Calculated properties

Within r²SCAN+rVV10, ordered K$_{0.5}$Li$_{0.5}$ScTe$_2$ [R$\bar{3}$m] is found to have a formation energy of -1.4 eV atom⁻¹.
BaLa$_5$AlSiN$_2$ [P4/mmm] was studied in r2SCAN meta-GGA, where its surface energy for the energetically favored orientation and termination equals 0.34 J m-2 and its electron work function for the energetically most favorable surface orientation and termination equals 2.08 eV.
Within r2SCAN meta-GGA, the MnFe$_2$Ni (100) surface [P4/mmm] is found to have a surface energy of 2.2 J m-2.
Within r2SCAN meta-GGA, NbNi$_5$ [F$\bar{4}$3m] (remark: the magnetic order is undecided) is found to have a maximum magnetic moment on an individual atom of 0.22 Bohr magnetons, a magnetization of 0.12 T, an absolute DOS spin polarization at E$_F$ of 12 % and a magnetic energy difference ΔE = E$_{other}$ − E$_{FM}$ (lowest-energy other order) of 0.0 meV per magnetic atom.
BaCu$_2$GeSe$_2$S$_2$ [P3$_1$21] was studied in HSE06 hybrid DFT, where its computed minimum direct band gap equals 2.04 eV, its computed band gap with SOC equals 2.00 eV, its crystallographic density D$_x$ equals 4.91 g/cm³ and its E$_{hull}$ (compound itself excluded from the hull) equals 9 meV atom⁻¹.
Within G0W0@HSE06 with spin-orbit coupling, BaBeTe$_2$ [I$\bar{4}$2d] (start: HSE06) is found to have a computed electronic band gap of 2.3 eV.
the Ba$_2$InBi$_2$F (201) surface [P2$_1$2$_1$2$_1$] was studied in r²SCAN+rVV10, where its surface energy equals 0.6 J m-2.
Within r²SCAN+DMFT at 600 K, paramagnetic, BaVO$_3$ [Pm$\bar{3}$m] (double counting: following, kelvin: 600) is found to have a charge gap of the paramagnetic DMFT solution of 0.0 eV.
Cs$_2$Nb$_3$F$_9$ [C2/m] was studied in HSE06 hybrid DFT, where its computed electronic band gap equals 2.3 eV.
Mn$_{13}$Si$_2$I$_{24}$ [P$\bar{3}$] was studied in r²SCAN+U+rVV10, where its crystallographic density D$_x$ equals 4.91 g/cm³ and its E$_{hull}$ (compound itself excluded from the hull) equals 142 meV atom⁻¹.
Within r²SCAN+U, Sc$_2$VO$_5$ [P1] is found to have a surface oxygen vacancy formation energy of 3.63 eV.
Within r²SCAN+rVV10, ordered Hg$_{0.75}$Zn$_{0.25}$F [P2$_1$/c] is found to have a net magnetization of 0.0 μ_B/atom.
the ZrSi (001) surface [I4$_1$/amd] was studied in r2SCAN meta-GGA, where its surface energy equals 2.1 J m-2.
Within r2SCAN meta-GGA, CeCoSi2 [Cmcm] is found to have a shear modulus of 72 GPa and a Young modulus of 181 GPa.
Gd$_3$Ir$_2$Te [Pmn2$_1$] was studied in r²SCAN+rVV10, where its shear modulus equals 35 GPa and its Young modulus equals 93 GPa.
CuSeO$_4$ [P$\bar{1}$] was studied in r²SCANh, where its atomic volume equals 12 Å³ per atom.
Hf$_2$TaC$_3$ [I4/mmm] was studied in r2SCAN meta-GGA, where its crystallographic density D$_x$ equals 13.27 g/cm³, its E$_{hull}$ (compound itself excluded from the hull) equals 16 meV atom⁻¹, its cohesive energy E$_c$ equals 8.23 eV atom⁻¹ and its total DOS at the Fermi energy equals 0.20 per eV per atom.
In$_5$Zr$_5$Nb$_4$N$_6$ [P3m1] was studied in r2SCAN meta-GGA, where its crystallographic density D$_x$ equals 7.85 g/cm³, its cohesive energy E$_c$ equals 5.86 eV atom⁻¹ and its total DOS at the Fermi energy equals 0.204 per eV per atom.
Within r2SCAN meta-GGA, a neutral missing Sr atom (V$_\text{Sr}$) in rock-salt SrO [Fm$\bar{3}$m] is found to have a net moment change per monovacancy (ΔM$_{vac}$) of 1.97 Bohr magnetons.
Within r2SCAN meta-GGA, FrMgSb [P63/mmc] is found to have a crystallographic density D$_x$ of 4.80 g/cm³ and an E$_{hull}$ (compound itself excluded from the hull) of 122 meV atom⁻¹.
Within r2SCAN meta-GGA, Co$_5$Zn$_8$ [I$\bar{4}$3m] is found to have a net magnetization of 0.0 μ_B/atom.
the Cs$_3$InS$_3$ (22$\bar{1}$) surface [C2/m] was studied in r²SCAN+rVV10 (remark: perhaps lowered by a distortion), where its surface energy equals 0.3 J m-2.
Ga$_3$Te$_2$S [Cm] was studied in HSE06 hybrid DFT, where its computed minimum direct band gap equals 1.70 eV and its computed band gap with SOC equals 1.34 eV.
Within r²SCAN+rVV10, RbBa$_3$Hf$_3$O$_8$F$_3$ [P4/nmm] is found to have an electron effective mass for density of states calculations of 1.01 mₑ, a density of states effective mass of holes m$_{dh}$ of 3.10 mₑ, a smallest vertical gap to the next band up among states near the conduction band edge of 0.00 eV, a smallest principal value of the conduction-band effective mass tensor of 0.37 mₑ, a magnitude of the exchange splitting of the conduction band edge of 0.00 eV and a vertical energy gap from the conduction band edge to the next band up of 0.00 eV.